| Crystal | System | Method | Remark | Ionization energy [eV] |
|---|---|---|---|---|
| Bi1 La1 O1 S2 | ultrathin sheet | PBEsol | - | 5.31 |
| S1 Se1 Sn1 | ultrathin sheet | HSE06 | doubtful | 6.02 |
| Ga1 S1 Se1 Tl1 | ultrathin sheet | HSE06 | doubtful | 5.75 |
| Ca1 I8 Pb3 | ultrathin sheet | PBE+D3(BJ) | - | 6.48 |
| Sc2 Se2 Te1 | ultrathin sheet | PBE | - | 5.66 |
| BiSbSTe2 | sheet, +0.5% biaxial strain in its plane | revPBE | doubtful: the k-points may have missed a band edge, or a crossing of bands | 5.22 |
| GeSb2S4 | sheet | r2SCAN | doubtful | 5.15 |
| S6 Sn2 Zr1 | ultrathin sheet | PBEsol | - | 6.58 |
| Cl1 Cu1 | ultrathin sheet | HSE06 | - | 6.67 |
| O4 W1 Zn1 | ultrathin sheet, biaxially strained in plane by +2% | HSE06 | - | 8.76 |
| Mo1 S2 | ultrathin sheet | PBEsol | - | 5.94 |
| WMoS4 | sheet, +1% uniaxial strain in its plane, at right angles to a shortest lattice vector | PBEsol | - | 5.84 |
| Br6 Pb1 Zr1 | ultrathin sheet, biaxially strained in plane by -3% | rSCAN | - | 7.19 |
| BiCl3 | sheet | PBE | - | 7.78 |
| Cl3 Sc1 | ultrathin sheet | WC | - | 8.13 |
| B1 Sb1 | ultrathin sheet, biaxially strained in plane by +3.6% | r2SCAN | - | 4.83 |